DFT (PBEsol) gives the (001) surface of IrO2 [P42/mnm] (6.3 Å film) a surface energy of 2.6 J/m2.
PW91 predicts that ordered Sn₀.₂₅Si₀.₅Ge₀.₂₅O₂ [Pm] (remark: doubtful: it includes the strain energy of another functional's geometry) has an energy of mixing from SnSi3O8 and SnGe3O8 in the P2/m structure of 11.58 meV/atom.
SCAN gives a (0001) film of Tl (about 14 Å thick, with Cd for the outermost Tl) a work function of 4.0 eV.
DFT (PBE) predicts that a (110) thin film of beryllium aluminum boride BeAlB (about 9 Å thick, with Zn for the outermost Al) (remark: doubtful) has a density of states within about 0.2 eV of the Fermi level of 0.245 states/eV per atom.
r2SCAN meta-GGA predicts that the (10-10) surface of NbReSi [P-62m] (17.7 Å film) has a work function of 4.5 eV.
DFT (PBEsol) predicts that the (11-20) surface of Be3CdS3Se [R3m] (5.4 Å film) has an ionization energy of 5.9 eV.
WC gives a (100)-oriented surface of In₃AsSb₂ [I-4m2] (4.5 Å film) a calculated smallest direct gap of 0.858 eV.
DFT (PBEsol) predicts that a (010)-oriented surface of digold trioxide [Fdd2] (9.6 Å film) has a mean distance to the nearest neighbour of 1.993 Å, a distance between the film's outermost nuclei of 8.478 Å and a shortest distance between two atoms of 1.968 Å.